Simulation summary

ordered In0.75Ga0.25N [P3m1] / PET-OMAD-S (machine-learned potential) / formation energy per atom: -0.11 eV atom⁻¹
spinel Fe2TiO4 [Fd-3m] / GGA-PBE / DOS within ~0.4 eV of E_F: 0.468 states/eV per atom / spin polarization around the Fermi energy: -99.82 % / maximum site-projected spin moment: 3.376 Bohr magnetons [experiment: Fe2TiO4 (phase not stated): ordered moment = 4.2 μB (for Fe, 4.2 K)]